ordered Ga$_{0.5}$Al$_{1.5}$O$_3$ [Cm]
functional: PBE+D3(BJ)
conduction-band effective mass: 0.36 m₀